{"formula": "amorphous SiO2 with 4.1 OH per 100 Å² of surface", "case": "reaction [C2H2N3]* + MoO2Cl2 → Cl* + [C2H2N3]MoO2Cl at a full inhibitor layer of 1,2,4-triazole (bound by triazole + OH* → C2H2N3* + H2O; 3.4 per nm²), less one molecule per cell,, 1.45 nm² cell, gas at 10 Pa", "xc": "transition-state theory on optB88-vdW//r²SCAN+rVV10", "remark": "not checked against measurements; one patch of a glass that a learned potential made; the slab has a lower form; with estimated vibrations", "log10(net TOF / s⁻¹) at 250 °C, without competing reactions": -0.8, "log10(net TOF / s⁻¹) at 400 °C, without competing reactions": -0.6, "log10(net TOF / s⁻¹) at 550 °C, without competing reactions": -0.6}
{"formula": "amorphous Si3N4 with surface densities of 4.3 NH2 and 4.3 NH per nm²", "case": "reaction [C5HF6O2]* + HfCp(NMe2)3 → NMe2* + [C5HF6O2]Hf(C5H5)(NMe2)2 (HfCp(NMe2)3 = (cyclopentadienyl)tris(dimethylamido)hafnium) at a full inhibitor layer of hexafluoroacetylacetone (enol) (bound by Hhfac + NH2* → C5HO2F6* + NH3; 1.7 per nm²), 1.16 nm² cell, gas at 10 Pa", "xc": "transition-state theory on r²SCAN+rVV10", "remark": "not checked against measurements; a higher saddle may lie on the way; its edge-sharing tetrahedra may be unusually reactive; one patch of a glass that a learned potential made; the slab has a lower form; with estimated vibrations", "log10(net TOF / s⁻¹) at 150 °C, without competing reactions": -32.5, "log10(net TOF / s⁻¹) at 250 °C, without competing reactions": -27.1, "log10(net TOF / s⁻¹) at 350 °C, without competing reactions": -23.5}
{"formula": "bare W(110)", "case": "reaction [C2H3O2]* + AlMe2(OiPr) → Me* + [C2H3O2]AlMe(OiPr)* (AlMe2(OiPr) = isopropoxodimethylaluminium) at a full inhibitor layer of acetic acid (bound by AcOH → C2H3O2* + ½ H2; 7.4 per nm²), 1.48 nm² cell, gas at 10 Pa", "xc": "transition-state theory on rev-vdW-DF2//r²SCAN+rVV10", "remark": "not checked against measurements; a higher saddle may lie on the way; from a constrained structure, not a true saddle; the product can fall back, so it assumes a further step that takes 1 s; with estimated vibrations", "log10(net TOF / s⁻¹) at 150 °C, without competing reactions": -22.8, "log10(net TOF / s⁻¹) at 250 °C, without competing reactions": -21.4, "log10(net TOF / s⁻¹) at 350 °C, without competing reactions": -20.5}
{"formula": "clean Ru(0001) surface", "case": "reaction [C5H9O2]* + HfCl4 → Cl* + [C5H9O2]HfCl3* at a full inhibitor layer of pivalic acid (bound by tBuCOOH → C5H9O2* + ½ H2; 3.8 per nm²), 1.57 nm² cell, gas at 10 Pa", "xc": "transition-state theory on r²SCAN+rVV10", "remark": "not checked against measurements; a product has no bond to the surface, and might desorb; from a constrained structure, not a true saddle; the top may be a constrained point on the way into the layer; with estimated vibrations", "log10(net TOF / s⁻¹) at 150 °C, without competing reactions": -6.6, "log10(net TOF / s⁻¹) at 250 °C, without competing reactions": -5.4, "log10(net TOF / s⁻¹) at 350 °C, without competing reactions": -4.5}
{"formula": "amorphous HfO2 with 6.7 OH per 100 Å² of surface", "case": "reaction OH* + nPrCOOH → C4H7O2* + H2O (nPrCOOH = butanoic acid), 1.19 nm² cell, gas at 10 Pa", "xc": "transition-state theory on HSE06-D3(BJ)//r²SCAN+rVV10", "remark": "r2SCAN+rVV10 missed its lab check on sticking probabilities; an upper limit; no saddle was found; one patch of a glass that a learned potential made; other bonds change too; with estimated vibrations", "log10(net TOF / s⁻¹) at 150 °C, without competing reactions": 4.4, "log10(net TOF / s⁻¹) at 250 °C, without competing reactions": 4.4, "log10(net TOF / s⁻¹) at 350 °C, without competing reactions": 4.3, "log10(net TOF / s⁻¹) at 450 °C, without competing reactions": 4.3}